Simulation summary

| formula | system | theory | remark | Eth (thermochemical, 0 K) [eV] |
|---|---|---|---|---|
| SiOI⁻ formation by electron attachment to gas-phase SiOI₂ with loss of a neutral iodine atom | - | r2SCAN-D4//ωB97X-D3(BJ) | not checked against measurements | -0.46 |
| gas-phase dissociative ionization e⁻ + SiI(OMe) → SiI + OCH3⁺ (rearranged) + 2 e⁻ | - | B2GP-PLYP-D3(BJ)//ωB97X-D3(BJ) | not checked against measurements | 11.84 |
| the gas-phase dissociative ionization e⁻ + MoCp2F2 → MoCpF2 + Cp⁺ + 2 e⁻ | - | ωB97M-V//ωB97X-D3(BJ) | not checked against measurements; a ground state's spin is unsure | 10.81 |
| SnI(g) + e⁻ → Sn(g) + I⁻(g) | - | B2GP-PLYP-D3(BJ)//ωB97X-D3(BJ) | not checked against measurements; an atom's spin-orbit lowering may be too small | -0.09 |
| MnO₂⁻ formation by electron attachment to gas-phase MnO₂Cl with loss of a neutral chlorine atom | - | CCSD(T)//ωB97X-D3(BJ) | not checked against measurements; some of this molecule's thresholds have a large triples correction; a ground state's spin is unsure; spin-contaminated | 1.18 |
| gas-phase ion-pair formation e⁻ + SnMe3(NH2) → SnMe2(NH2)⁺ + CH3⁻ + e⁻ | - | ωB97M-V//ωB97X-D3(BJ) | not checked against measurements | 9.00 |
| the gas-phase dissociative electron attachment e⁻ + InHMe2 → InHMe + CH3⁻ | - | r2SCAN-D4//ωB97X-D3(BJ) | not checked against measurements | 2.58 |
| gas-phase dissociative ionization e⁻ + PH(OMe) → P(OMe)⁺ + H + 2 e⁻ | - | B2GP-PLYP-D3(BJ)//ωB97X-D3(BJ) | not checked against measurements | 10.90 |
| gas-phase DEA reaction HfF(NH₃) + e⁻ → Hf(NH₃) + F⁻ | - | r2SCAN-D4//ωB97X-D3(BJ) | not checked against measurements | 3.89 |
| gas-phase dissociative ionization e⁻ + BCl2(Me-amd) → BCl2⁺ + Me-amd + 2 e⁻ | Me-amd: N,N'-dimethylacetamidinato | ωB97M-V//ωB97X-D3(BJ) | not checked against measurements | 12.61 |
| gas-phase dissociative electron attachment e⁻ + GaMe(OAc) → Ga(OAc) + CH3⁻ | - | B2GP-PLYP-D3(BJ)//ωB97X-D3(BJ) | not checked against measurements | 1.08 |
| gas-phase EI fragmentation pathway TaCl₂I + e⁻ → TaCl₂ + I⁺ + 2e⁻ | - | r2SCAN-D4//ωB97X-D3(BJ) | not checked against measurements; includes a large, rough spin-orbit shift; a ground state's spin is unsure | 13.76 |
| gas-phase EI fragmentation pathway IrClBr + e⁻ → IrCl + Br⁺ + 2e⁻ | - | CCSD(T)//ωB97X-D3(BJ) | not checked against measurements; includes a large, rough spin-orbit shift | 15.12 |
| gas-phase DEA reaction CoI(CO)₂ + e⁻ → Co(CO)₂ + I⁻ | - | CCSD(T)//ωB97X-D3(BJ) | not checked against measurements | -0.44 |
| gas-phase electron-impact dissociative ionization SiF(NH₂) + e⁻ → NH₂⁺ + SiF + 2e⁻ | - | B2GP-PLYP-D3(BJ)//ωB97X-D3(BJ) | not checked against measurements | 15.66 |
| dissociative electron capture by gaseous S(OH)₂ to form the S(OH)⁻ anion and neutral OH | - | B2GP-PLYP-D3(BJ)//ωB97X-D3(BJ) | not checked against measurements | 1.52 |
| gas-phase dissociative electron attachment e⁻ + HfMe(NMe2) → HfMe + NMe2⁻ | - | r2SCAN-D4//ωB97X-D3(BJ) | not checked against measurements; the spin-orbit correction may lower a closed shell slightly too much | 3.50 |
| gas-phase ion-pair formation e⁻ + InMe2(OSiMe3) → InMe2⁺ + OSiMe3⁻ + e⁻ | - | ωB97M-V//ωB97X-D3(BJ) | not checked against measurements | 7.14 |
| gas-phase dissociative electron attachment e⁻ + RhMeF2 → RhF2 + CH3⁻ | - | r2SCAN-D4//ωB97X-D3(BJ) | not checked against measurements | 2.22 |
| electron-impact ion-pair formation from gas-phase SnF₂ giving SnF⁺ and F⁻ | - | ωB97M-V//ωB97X-D3(BJ) | not checked against measurements | 9.11 |
| gas-phase ion-pair formation e⁻ + BMeBr → BBr⁻ + CH3⁺ + e⁻ | - | r2SCAN-D4//ωB97X-D3(BJ) | not checked against measurements | 12.77 |
| PHBr⁺ + H + 2e⁻ channel in electron ionization of gaseous PH₂Br | - | CCSD(T)//ωB97X-D3(BJ) | not checked against measurements | 12.15 |
| gas-phase ion-pair formation e⁻ + SiCpF3 → SiCpF2⁺ (rearranged) + F⁻ + e⁻ | - | r2SCAN-D4//ωB97X-D3(BJ) | not checked against measurements | 10.16 |
| gas-phase dissociative ionization e⁻ + Si(OEt)2 → Si(OEt)⁺ + OEt + 2 e⁻ | - | r2SCAN-D4//ωB97X-D3(BJ) | not checked against measurements; a structure keeps a stray imaginary mode | 10.73 |